Calculated properties

W(110), with half a layer of O in threefold hollows (2×1), surface W atom (bonded to 2 O and 10 W, and to O of the adsorbate; 1.1 Å below the adsorbate-free surface's top heavy atom) beside reacted HCOOH (split into CH2O (on W) and O (on W)), coverage 0.88 per nm²
functional: r²SCAN on r²SCAN+rVV10 geometries
remark: other products may be lower
net Bader charge of the tungsten atom in the ground state: 0.98 e
final-state partial charge on W from Bader analysis, including the charge of the core hole: 0.44 e